formula & case & functional & remark & ¹⁷⁷Hf isotropic hyperfine parameter a$_{iso}$ [MHz] & axial part (A∥ − A$_{iso}$)/2 of the ¹⁷⁷Hf hyperfine tensor [MHz] \\
\hline
ferroelectric orthorhombic HfO$_{2}$ & lanthanum substituting for hafnium (LaHf), charge 0, spin 1/2, about C1 symmetry, nucleus: Hf with 7 O at 2.03 to 2.27 Å, 4.01 Å from the atom with the most spin & PBEsol on HSE06 geometries & a lower, rearranged state exists; the electron may be partly the host's own; the isotropic part lacks core polarization & 6.70 & 5.18 \\